DFT results

We ran r2SCAN+rVV10 on trigonal Mg<sub>3</sub>Ga<sub>4</sub>Se<sub>9</sub> in P-3m1 and found that its theoretical band-gap energy is 0.8 eV.
We ran r²SCAN on NaCa4Nb3S12 in P21/c and found that its theoretical band-gap energy is 2.5 eV.
When LiBeP in R-3m is calculated with GW (G0W0@r2SCAN), the theoretical band-gap energy is 2.1 eV.
We ran HSE06 on RbAlO2 in I-42d and found that its theoretical band-gap energy is 5.7 eV.
We ran HSE06+D3 on ScSn2TaO6 in R3 and found that its theoretical band-gap energy is 2.5 eV.
We ran DD-r2SCANH with spin-orbit coupling on tetragonal LiLaTa<sub>2</sub>O<sub>7</sub> in I-4m2 and found that its theoretical band-gap energy is 4.9 eV.
When monoclinic MgZrTa<sub>2</sub>O<sub>8</sub> in C2/c is calculated with HSE06, the theoretical band-gap energy is 5.8 eV.
We ran G0W0 with spin-orbit coupling on monoclinic KBaInBr<sub>4</sub> in Cc and found that its theoretical band-gap energy is 5.0 eV.
We ran r2SCAN+rVV10 on orthorhombic K<sub>4</sub>TiWP<sub>4</sub> in I222 and found that its theoretical band-gap energy is 0.4 eV.
When monoclinic CsBr<sub>2</sub>Cl in P2/m is calculated with r2SCAN+rVV10, the theoretical band-gap energy is 2.2 eV.
We ran r²SCAN on Lu(TeO3)F in P21/m and found that its theoretical band-gap energy is 3.5 eV.
We ran HSE06 on orthorhombic NaBa<sub>3</sub>SiSb in Pmn2<sub>1</sub> and found that its theoretical band-gap energy is 0.6 eV.